Q³ α-cristobalite SiO2(101) surface (4.9 SiOH nm⁻²), band of the Si-O stretch of O bonded to Si and Y (the higher in wavenumber of 2 such; one mode per cell) at the reacting site before the step Y-O-H* + HfCl4 → Y-O-HfCl3* + HCl (earlier: YCp3 binds at O-H and loses Cp as CpH, then H2O replaces the grafted group's Cp with OH, releasing CpH (twice)), cell covering 1.6 square nanometres; PBEsol (remark: not checked against measurements; one OH had gained or lost an atom beforehand, which the equation doesn't show; rough, from few k-points); in-plane IR intensity per cell (x + y): 170 km/mol
Si(100)-(2×1), with one H on each dimer atom, band of the antisymmetric C-H stretch of CH2 bonded to two C (one mode per cell) at the reacting site after the step Si-H* + Ru(EtCp)(dmpd) → Si-Ru(EtCp)* + Hdmpd (dmpd = 2,4-dimethylpentadienyl), 1.2 nm² cell; PBEsol (remark: not checked against measurements; the product may have lower forms; rough, from few k-points); in-plane IR intensity per cell (x + y): 8.2 km/mol
β-Si3N4(0001) surface terminated with 6.0 NH2 and 6.0 NH per nm², band of the Hf-N stretch of N bonded to two C and Hf (one mode per cell) at the reacting site before the step N-Hf(NH2)(NEtMe)2* + NH3 → N-Hf(NH2)2(NEtMe)* + HNEtMe (earlier: Hf(NEtMe)4 binds at N-H and loses NEtMe as HNEtMe, then NH3 replaces the grafted group's NEtMe with NH2, releasing HNEtMe), cell covering 1.5 square nanometres; r2SCAN+rVV10 (remark: not checked against measurements; less sure, as it couples to atoms that were held); IR intensity per cell with the field normal to the surface: 0.0 km/mol